Simulation summary

We ran LC-ωPBE-D3(BJ)/SMD//B3LYP-D4 on rupture of the silicon–oxygen bond of the low-k organosilicate model compound Si(CH3)3-OH by the F⁻ anion in an aqueous medium (3 extra explicit H2O, [etchant] = 1 M, associative pathway) (remark: this method missed its lab check; the change with temperature is unreliable) and found that its log10 of the per-bond transition state theory rate in s⁻¹ at 80 °C in 1 M etchant is -4.4.

When Si–O bond cleavage in Si(OSiH3)(OH)2-OSiH3 (SiO2 cluster model) by HF with acetic acid in aqueous solution (associative mechanism, 3 additional explicit waters, preformed etchant complex at 1 mol/L) is calculated with LC-ωPBE-D3(BJ)/SMD//B3LYP-D4 (remark: this method missed its lab check; the change with temperature is unreliable), the per-bond log10 TST rate (rate in s⁻¹) for 1 M preassociated etchant at T = 80 °C is 2.4.